Task: estimate the HISS result for substitutional Al on an In site with added H near the amorphous HfO2/amorphous In3GaZn2O8 interface (1.5 Å deep in a-In3GaZn2O8, measured from interface 1) (remark: one site in one model; one charge is only metastable; the passivant doesn't stay bonded at the defect; its depth differs with its charge; the same calculation in HSE06 missed its lab check).
Answer: (+1/0) charge transition level above the VBM of amorphous In3GaZn2O8 6.38 eV

Task: estimate the TASK result for an O vacancy with added 2 H near the interface of amorphous Al2O3 on amorphous In3GaZn2O8 (5.2 Å into the amorphous Al2O3 from interface 1) (remark: one site in one model; the passivant doesn't stay bonded at the defect; the same calculation in HSE06 missed its lab check).
Answer: (+4/+2) charge transition level above the VBM of amorphous In3GaZn2O8 0.61 eV